Simulation summary

SnBrF (P4/nmm) by the Wannier-Mott model (on r2SCAN's masses and permittivity) => Wannier-Mott exciton radius 10.6 angstrom, excitonic binding energy EB from the Mott–Wannier model 0.117 eV
defect chalcopyrite mercury thiogallate by the Wannier-Mott model (on r2SCAN's masses and permittivity) => Wannier-Mott exciton radius 21.9 angstrom, excitonic binding energy EB from the Mott–Wannier model 0.054 eV